{"formula": "Si2CGe", "sg": "Pmm2", "xc": "DFT-PBEsol", "average DOS within approximately ±0.4 eV of the Fermi level [states/eV per atom]": 0.171}
{"formula": "tetragonal AgInSn2", "sg": "P4/mmm", "case": "(110) surface, t_film = 11.7 Å", "xc": "DFT-PBEsol", "surface energy per unit area [J/m²]": 0.50}
{"formula": "YRuCo2Ga4", "sg": "R-3m", "xc": "HSE12s", "computed band gap [eV]": 0.00}
{"formula": "monoclinic MgAg8Sn2", "sg": "C2/m", "case": "(100) surface, t_film = 14.6 Å", "xc": "DFT-r2SCAN", "electron work function [eV]": 4.35}
{"formula": "TiNb3", "sg": "Fm-3m", "case": "neutral Ti-on-Nb antisite (next to 8 Nb), 32-atom cell", "xc": "DFT-r2SCAN", "average outward movement of the atoms coordinating the defect site [Å]": 0.028, "maximum displacement of a host atom from its unrelaxed position [Å]": 0.053}
{"formula": "monoclinic VCr5Mo", "sg": "P21/m", "xc": "MACE-MPA-0 (machine-learned potential)", "S-wave velocity of the polycrystalline material [km s⁻¹]": 3.627, "Debye temperature derived from elastic moduli [K]": 519.0}
{"formula": "monoclinic Ca2Al3Se6", "sg": "C2/m", "xc": "DFT-HSE06", "atomic volume [Å³ per atom]": 23.1}
{"formula": "Ag2TeS", "sg": "Cmc21", "case": "(100) surface, 11.1 Å film", "xc": "HSE12s", "computed band gap [eV]": 1.07}
{"formula": "tetragonal Fe4Pt5Ni4", "sg": "I4/m", "case": "(101) surface, t_film = 10.3 Å", "xc": "EAM (force field)", "surface energy per unit area [J/m²]": 2.82}
{"formula": "monoclinic KMgSbBr4Cl2", "sg": "C2", "xc": "PET-OMat-S (machine-learned potential)", "E_form [eV/atom]": -1.43}
{"formula": "BaSrCu2O4", "sg": "P-1", "xc": "MACE-MPA-0 (machine-learned potential)", "S-wave velocity of the polycrystalline material [km s⁻¹]": 2.646, "Debye temperature derived from elastic moduli [K]": 349.8}
{"formula": "Sc2CrF8", "sg": "C2/m", "case": "(110) surface, 10.2 Å film", "xc": "PBEsol+DMFT", "highest long-lived on-site d-electron moment in the paramagnetic (PM) phase [μ_B]": 3.925, "largest instantaneous d-electron local moment [μ_B]": 3.953}